The S(As) defect (site 2 of 2) in trigonal Ga₆PAs₅ (P31m) (1 in 15) was studied in PBEsol (remark: doubtful), where its substitutional energy equals 0.06 eV.

Within r²SCAN+SOC, the La(Sc) defect in cubic ScAgZn₂ (Fm-3m) (1 in 8) is found to have a substitutional energy of 0.69 eV.

Within r²SCAN+SOC, the Cu(Ru) defect (site 2 of 3) in orthorhombic La₂Ru₃CoGa₄ (C222) (1 in 9) (remark: doubtful: it includes the strain energy of another functional's geometry) is found to have a substitutional energy of -0.15 eV.

The Ag(Ir) defect in D019 WIr₃ (P6₃/mmc) (1 in 18) was studied in PBEsol, where its substitutional energy equals 2.20 eV.

The Bi(Te) defect (site 1 of 5) in monoclinic Zn₇Se₂Te₅ (Cm) (1 in 15) was studied in MACE-MPA-0 (machine-learned potential), where its substitutional energy equals 1.50 eV.

The Al(Cd) defect in tetragonal CdZn₂Se₃ (I-4m2) (1 in 5) was studied in r²SCAN+D3(BJ)-ATM, where its substitutional energy equals 0.88 eV.

Within HSE06, the Te(P) defect (next to 1 Al and 3 In) in trigonal ordered In₀.₂₅Al₀.₇₅P₀.₅As₀.₅ (P3m1) (1 in 18) (remark: doubtful: it includes the strain energy of another functional's geometry) is found to have a substitutional energy of 1.68 eV.

Within LDA, the Al(Ag) defect in fcc Ag (1 in 27) (remark: doubtful: it includes the strain energy of another functional's geometry) is found to have a substitutional energy of -0.41 eV.

The N(C) defect in Ti₂GaC MAX phase (1 in 8) was studied in PET-OMat-S (machine-learned potential), where its substitutional energy equals -1.88 eV.

Within r²SCAN+rVV10, the Mg(Pd) defect in tetragonal PdNiGe (P4/nmm) (1 in 8) is found to have a substitutional energy of 1.22 eV.

The P(Te) defect (next to 2 Cu and 2 Zr) in monoclinic Cu₂ZrTe₃ (C2/m) (1 in 12) was studied in MACE-MPA-0 (machine-learned potential), where its substitutional energy equals 0.38 eV.

Within PET-MAD-S 1.6 (machine-learned potential), the Pb(In) defect (site 2 of 4) in monoclinic In₄NAs₃ (P2₁) (1 in 16) is found to have a substitutional energy of 0.28 eV.

The Ir(Sn) defect in pyrite-type SnO₂ (Pa-3) (1 in 8) was studied in PBEsol, where its substitutional energy equals 3.46 eV.

The Ir(Ru) defect in rhombohedral BaRuIn₃ (R-3m) (1 in 7) was studied in HSE06, where its substitutional energy equals -0.36 eV.

Within r²SCAN, the P(O) defect in rhombohedral K₂H₆PbO₆ (R-3) (1 in 24) is found to have a substitutional energy of 5.05 eV.

Si substituting for As (site 1 of 2) in Al5As3Sb2 (Cm) (1 in 15) was studied in HSE06 (remark: doubtful), where its substitutional energy equals 2.23 eV.